[r2SCAN meta-GGA] TiVMo6 [P4/mmm], substitutional Sn on the vanadium site (Sn_{V}), 1 out of 4: cell parameter a = 4.448 Å, c-axis lattice parameter = 6.271 Å, mean dopant–neighbour distance over the 8 closest atoms = 2.795 Å, ΔV/V (per-atom volumes) = 1.446 %
[MACE-MPA-0 (machine-learned potential)] YScRhNi [F-43m], neutral Sc-on-Rh antisite (Sc_{Rh}), relative to the pure elements, supercell of 32 atoms: defect formation enthalpy ΔHf = 2.81 eV
[DFT (PBEsol)] Zn3CdSSe2Te [Ima2]: mean atomic volume = 24.3 Å³/atom
[DFT (PBEsol)] Ba4AgGe [C2/c]: mean atomic volume = 40.5 Å³/atom
[MACE-MPA-0 (machine-learned potential)] CoCu7 [I4/mmm], neutral Cu vacancy (site 1 of 3), 32-atom cell, Cu-rich: defect formation enthalpy ΔHf = 0.98 eV
[DFT (PBEsol)] YCoSi [P4/nmm], (100) surface, slab thickness = 5.9 Å: work function = 3.46 eV
[OFR2] Ca2Pd9Sb4 [P-3m1]: electronic DOS in a window of about ±0.4 eV centered on the Fermi energy = 0.481 states/eV per atom
[DFT (PBEsol)] MnNi3Ga, (110)-cut slab, ~8 Å thick, indexed on the ordered crystal's axes, outermost Ni replaced by Pd: work function = 4.63 eV